{"formula": "amorphous In2O3 (a-In2O3)", "case": "O atom (bonded to 4 In at 2.09 to 2.38 Å), defect-free, melt-quenched sample 6", "xc": "HSE06 on r²SCAN geometries", "remark": "such values missed their lab check; a learned potential made the glass", "¹⁷O quadrupolar coupling constant C_Q [MHz]": 2.78}
{"formula": "atomic N adsorbed on InP(100)-(2×2), ending in P dimers with one H each", "case": "coverage of 0.72 × 10¹⁴ cm⁻²", "xc": "r²SCAN+rVV10", "remark": "not checked against measurements; at best metastable, as a reacted form is lower in r2SCAN+rVV10", "ΔE_ads (negative means binding) [eV]": -3.97, "ΔE_ads relative to ½ N2(g) [eV]": 0.82}
{"formula": "monoclinic HfO2", "sg": "P2_1/c", "case": "Si substituting for Hf neighboring W substituting for Hf (Si_Hf–W_Hf), charge -1, spin 1/2, about C1 symmetry, nucleus: Hf with 7 O at 2.05 to 2.26 Å, 3.37 Å from the atom with the most spin", "xc": "HSE06 hybrid DFT", "remark": "hardly checked against measurements for such a metal; may be spin-contaminated; the isotropic part lacks core polarization", "isotropic component of the ¹⁷⁷Hf hyperfine tensor [MHz]": 26.5, "axial part (A∥ − A_iso)/2 of the ¹⁷⁷Hf hyperfine tensor [MHz]": -0.72}
{"formula": "(2×1)-reconstructed Si0.5Ge0.5(100) with each dimer atom capped by a single H", "case": "surface Si atom (bonded to 2 Si and Ge, and to Zn of the adsorbate; level with the adsorbate-free surface's top heavy atom) beside the adsorbed product of the step Si-H* + ZnEt2 → Si-ZnEt* + C2H6, coverage 0.82 × 10¹⁴ cm⁻²", "xc": "r²SCAN on r²SCAN+rVV10 geometries", "remark": "one random arrangement of the alloy; the product may have lower forms", "Bader effective charge of silicon in the ground state [e]": 0.09, "Bader charge on core-ionised Si, counting the hole's positive charge [e]": -1.09}
{"formula": "amorphous Ga2O3", "case": "O atom (bonded to 3 Ga; 1.97 Å from the defect) at an O vacancy with one H 3.0 Å away (charge -1; as H on metal; the missing O was bonded to 3 Ga; the metals nearest to the vacant site are Ga at 1.0 Å, Ga at 1.8 Å, Ga at 2.5 Å, Ga at 3.0 Å and Ga at 3.2 Å)", "xc": "HSE06 on r²SCAN geometries", "remark": "such values missed their lab check; a learned potential made the glass; metals trap two of the electrons; includes a lasting rearrangement of the glass", "¹⁷O quadrupolar coupling constant C_Q [MHz]": 3.71}
{"formula": "α-cristobalite SiO2(101) with 4.9 single silanols per nm²", "case": "O atom (in CrHO3; bonded to H and Cr; accepting an H bond from O, donating an H bond to O) of the adsorbed product of the step O-CrO2Cl* + H2O → O-CrO2(OH)* + HCl (earlier: CrO2Cl2 binds at O-H and loses Cl as HCl), coverage 0.61 per nm²", "xc": "r²SCAN ΔSCF on r²SCAN+rVV10 geometries", "remark": "not checked against measurements; the product may have lower forms", "ΔBE_initial(O 1s) vs. O bonded to Cr in CrO2Cl2(g) [eV]": -1.00}
{"formula": "amorphous In-Zn mixed oxide with a molar In-to-Zn ratio of 2:1", "case": "O atom (bonded to 1 In and 2 Zn at 1.88 to 2.05 Å), defect-free, melt-quenched sample 8", "xc": "r2SCAN meta-GGA", "remark": "such values missed their lab check; a learned potential made the glass", "¹⁷O quadrupolar coupling constant C_Q [MHz]": 4.70, "asymmetry parameter η of the electric field gradient tensor": 0.79}
{"formula": "clean Ge(001)-2×1", "case": "reaction NH3(g) → NH2* + H* (dissociative adsorption; NH2 goes to the Ge atom and H to the Sn atom) at the two atoms of one dimer (bare Ge and bare Sn), 2.56 nm² cell", "xc": "RPBE//r²SCAN+rVV10", "remark": "r2SCAN+rVV10 missed its lab check on barriers", "transition-state energy relative to the adsorbed state [eV]": 1.81, "apparent activation energy (TS relative to the separated reactants) [eV]": 1.15, "backward reaction barrier [eV]": 1.08}